{"compound": "LiHF2", "space_group": "R-3m, No. 166", "method": "BSE on r2SCAN", "lithium K-edge XANES linear dichroic signal [Mb]": 8.45, "Bethe-Salpeter exciton binding energy E_b of the first Li 1s absorption peak [eV]": 1.1}
{"compound": "Rb2LiAlF6", "space_group": "P-3m1, No. 164", "method": "BSE on r2SCAN", "lithium K-edge XANES linear dichroic signal [Mb]": 8.6, "Bethe-Salpeter exciton binding energy E_b of the first Li 1s absorption peak [eV]": 0.9}
{"compound": "K2LiAlH6", "space_group": "Fm-3m", "method": "BSE on r2SCAN", "lithium K-edge XANES linear dichroic signal [Mb]": 0.000, "Bethe-Salpeter exciton binding energy E_b of the first Li 1s absorption peak [eV]": 0.7}